DFT results

scalar-relativistic r2SCAN gives an isolated pair of neutral Mo and Sb atoms (lowest electronic state found, positive if the Sb end is positive) a dipole moment (1.4 Å apart) of 0.79 D, a dipole moment (1.5 Å apart) of 0.39 D, a dipole moment (1.6 Å apart) of -0.66 D, a dipole moment (1.8 Å apart) of -1.85 D, a dipole moment (2 Å apart) of -2.52 D and a dipole moment (2.2 Å apart) of -2.96 D.

RPBE on rescaled PBEsol geometries predicts that the ledge along [1-10] on the (110)-oriented surface of WSi2 (tungsten silicide) (C11b structure, unreconstructed, one layer high, from the vicinal (3 3 -2) surface with terraces 11.7 Å wide, third lowest-energy edge termination in PBEsol at midway chemical potentials, whose least coordinated atom is W with 5 neighbours, with 1 fewer Si atom per period than the crystal and its terraces would have) (remark: such dipoles came out smaller than the few measured ones) has a step dipole moment per period (positive if it lowers the work function) of 0.396 D.